DFT results

According to r2SCAN, the magnesium hafnium titanium oxide Mg₄HfTiO₈ [P222₁] has a calculated bandgap energy of 4.08 eV.
According to rSCAN, the Au-Cu-Sn-Bi compound AuCuSnBi [P3m1] has an atomic volume of 22.3 Å³/atom.
At the r2SCAN level, the hafnium titanium vanadium oxide Hf₂TiVO₈ [Cm] (uniaxial strain ε = -1.5% along [001]) shows a d_max from O to its first coordination shell of 2.512 Å and an average strain perpendicular to the loading direction of 0.482 %.
According to PBE, a two-dimensional crystal of InBiPF has an average two-dimensional elastic modulus E_2D of 40.84 N/m.
According to MACE-MPA-0 (machine-learned potential), Pt₃Se₂Te₄ [C2/m] (ordered, space group C2/m, 44% unlike pairs) (remark: doubtful: it includes the strain energy of another functional's geometry) has a configurational energy (Cm ordering taken as zero) of -4.379 meV per atom.
According to EAM (force field), the Ti-Co-Ag-Al compound TiCoAgAl [P4mm] (-3.6% (001) biaxial strain) (remark: doubtful: it relaxed to a cell whose proportions differ from the given one's by over 8%) has a lowest optical phonon frequency at Γ (imaginary shown as negative) of 83.54 cm-1.
At the PET-MAD-S 1.6 (machine-learned potential) level, the hafnium tantalum carbide HfTa₂C₃ [I4/mmm] shows an atomic volume of 11.5 Å³/atom.
According to PBE+D3(BJ), titanium dibromide [P3̄m1] has a D(E) averaged from about 0.2 eV below to about 0.2 eV above E_F of 0.786 states/eV per atom, a Fermi-surface average of v_F of 2.639 10⁵ m/s, a spin polarization P close to the Fermi level of 16.34 % and a largest on-site spin moment of 0.149 μB.
At the CHGNet 0.3.0 (machine-learned potential) level, the lanthanum yttrium indium oxide LaYIn₂O₆ [P3m1] (external pressure of 9 GPa) shows an atomic volume of 13.1 Å³/atom.
At the rev-vdW-DF2 level, the zinc tin oxide ZnSnO₂ [P4mm] (external pressure of 4 GPa) (remark: without LO-TO splitting) shows a maximum zone-center phonon frequency (no LO-TO splitting) of 527 cm-1.
At the r2SCAN level, SnSiO₄ [C2/m] (remark: doubtful: it includes the strain energy of another functional's geometry) shows a heat of formation of -2.17 eV per atom.
At the PBEsol level, the sodium zinc arsenide NaZnAs [P4/nmm] shows an atomic volume of 20.0 Å³/atom.
At the PBE level, the titanium niobium vanadium nitride TiNb₄VN₆ [Pmm2] (external pressure of 12 GPa) shows a D(E) averaged from about 0.4 eV below to about 0.4 eV above E_F of 0.506 states/eV per atom.
At the vdW-DF2 level, the cesium thallium fluoride CsTlF₃ [Fm3̄m] shows an atomic volume of 23.7 Å³/atom.
According to PET-OMAD-S (machine-learned potential), In2NSb [P3m1] (remark: doubtful: it relaxed to a cell whose proportions differ from the given one's by over 8%) has a heat of formation of 0.14 eV per atom.
At the MACE-MPA-0 (machine-learned potential) level, the strontium lead zirconium oxide SrPbZr₂O₆ [Pmm2] (-1.6% (010) biaxial strain) shows a strain energy E_s of 6.214 meV per atom and an avg. in-plane stress (+ = tension) of -4.307 GPa.
At the PBE level, L10 NiCu (+4.5% (100) biaxial strain) (remark: without LO-TO splitting) shows a maximum zone-center phonon frequency (no LO-TO splitting) of 226 cm-1.
At the PBE level, the Nb-Al compound NbAl₂ [I4/mmm] (cell parameters taken from MoAl₂) shows a calculated bandgap energy of 0.00 eV.
According to PBE, a sheet of WMoS4 has an electron affinity χ of 3.99 eV.
At the PBE+U level, YFeTeO₆ [P3̄1c] shows a largest on-site spin moment of 4.300 μB.
At the PBE level, VNbCP [R3m] shows a D(E) averaged from about 0.2 eV below to about 0.2 eV above E_F of 0.599 states/eV per atom and a Fermi-surface average of v_F of 3.371 10⁵ m/s.
At the r2SCAN level, the W-Mo compound WMo₂ [P3̄m1] shows a unit-cell edge length a of 4.471 Å, a lattice parameter c of 2.737 Å, a crystallographic density D_x of 13.16 g cm⁻³, an average nearest-neighbour interatomic distance of 2.735 Å, a minimum first-shell coordination distance d_min of W of 2.737 Å and a d_max from W to its first coordination shell of 2.740 Å.
At the PBEsol level, the potassium nickel palladium arsenide K₄NiPdAs₄ [C2/m] shows an atomic volume of 26.6 Å³/atom.
According to SCAN, the indium gallium aluminum arsenide In₄GaAlAs₆ [P3m1] (remark: doubtful: the gap is so narrow that the bands may be inverted) has a hole effective mass (harmonic mean over directions) of 0.065 m₀.